{"compound": "pyrite-type platinum dibismuthide(001) surface", "system": "10.1 Å thick layer", "method": "rev-vdW-DF2", "WF [eV]": 4.2}
{"compound": "BaPI(010) surface", "space_group": "Cc", "system": "7.6 Å thick layer", "method": "revPBE+D3(BJ)", "remark": "doubtful: the cells may differ in a second way, such as a distortion that only some of them made, so their differences needn't come from the stated change", "electron affinity [eV]": 3.7}
{"compound": "α-magnesium bismuthide(11-20) surface", "space_group": "P-3m1", "system": "9.3 Å thick layer", "method": "PBE", "electron affinity [eV]": 3.8}
{"compound": "cadmium pyrophosphate (Cd2P2O7)", "space_group": "C2/m", "method": "HSE06@PBE", "calculated largest energy gap near the Fermi level [eV]": 4.585, "calculated energy of the lowest unoccupied state relative to the highest occupied state [eV]": 4.585}
{"compound": "SiC3", "space_group": "P-4m2", "method": "PET-OMAD-S (machine-learned potential)", "remark": "doubtful: the cell and its end members may not have kept one structure", "mixing energy relative to C and Si in the Fd-3m structure [meV per atom]": 392.2}
{"compound": "BVO4", "space_group": "I-4", "system": "F substituting for O, 1 in 16", "method": "PBEsol", "remark": "doubtful", "largest on-site spin moment [μ_B]": 0.622}
{"compound": "GeBiSbTe4", "space_group": "R3m", "system": "Se substituting for Te (next to 3 Bi), 1 in 16", "method": "r2SCAN+rVV10", "substitutional energy [eV]": -0.2}
{"compound": "BaLiTeF", "space_group": "P4/nmm", "method": "PBEsol", "calculated direct gap E_g,dir [eV]": 2.531}